Sr2GeSe4 (Ama2); DFT (r2SCAN); density 4.54 g/cm³; energy above competing phases -16 meV/atom; cohesive energy 4.02 eV/atom [observed: density = 4.66 g/cm³ (orthorhombic, calculated from lattice parameters)]
Bi14O20(SO4) (Cm); r²SCAN+rVV10; energy of formation -1.40 eV per atom
CeCo2Zn (P6_3/mmc); DFT (r2SCAN); theoretical band gap 0.00 eV
Na3Mg2SbS6 (C2/m); diffusion Monte Carlo on cohesion (with LDA's fixed nodes, against r²SCAN+rVV10); correction by diffusion Monte Carlo to the cohesive energy -0.12 eV per atom